Computed values

Compound	Symmetry	System	Theory	Remark	Total magnetic moment per atom [μB per atom]
Co2GeS4	I-42m	-	vdW-DF-cx	-	0.00
Ni2AuCu	P4/mmm	-	PBEsol	-	0.18
Nb2MoCo	P4/mmm	-	TASK	-	0.34
Co3Si	Pm-3m	-	HSE06	-	1.28
Fe3Ag3O4	R-3m	fixed Ag3Au3O4 cell	HSE06	-	1.10
Sr2ScRuO6	Fm-3m	on the lattice of Ba2ScRuO6	rMS-RPBEl	-	0.30
CuNiO2	C2/m	+1% biaxial strain in the (001) plane, other dimensions held	r²SCAN+SOC	doubtful	0.25
VSnSSe3	Cm	fixed ZrSnSSe3 cell	HSE06+D3(BJ)	-	0.17
Ni2AuAg	Fm-3m	-	GAM	-	0.15
RuTiAl	I4mm	strained +4.5% in shear between [110] and [001]	PBEsol+SOC	-	0.23
MoCo5	P-62m	-	r²SCAN+SOC	doubtful	1.09
MnCuGa	P6_3/mmc	+2.4% (11-20) biaxial strain	HSEsol	-	1.34